Calculated properties

At the HSE06 ΔSCF level, a Si atom (bonded to 3 Si at 2.35 to 2.39 Å; 3.7 Å from the defect's centre; 8.9 Å into the Si from the interface) at a Si vacancy (charge -2; 8.8 Å into the Si from the interface) in a stack of Si(001) with an overlayer of SiO2 (model 3) (remark: atoms' shifts narrowly missed their lab check; one small model of the interface; the carrier is trapped on other atoms nearby; the frozen core made Si's shifts 12% too large in test molecules; not converged with the cell's size) shows a XPS binding-energy shift of Si 2p from the same atom's defect-free value of -1.39 eV.
At the PBEsol ΔSCF on HSE06 geometries level, a Si atom (bonded to 1 H at 1.46 Å and 3 C at 1.88 to 1.90 Å; 0.8 Å into the 4H-SiC from the interface at the Si face (0001) of 4H-SiC) in a stack of SiO2 on the (0001) and (000-1) surfaces of 4H-SiC (remark: atoms' shifts narrowly missed their lab check; one small model of the interface; the frozen core made Si's shifts 12% too large in test molecules) shows a Si 2p binding energy shift relative to the average inside the 4H-SiC of -0.25 eV, an initial-state term of ΔE_B(Si 2p) relative to the mean E_B inside the 4H-SiC of -0.48 eV and a final-state (relaxation) component of the Si 2p chemical shift referenced to the mean peak position inside the 4H-SiC of 0.23 eV.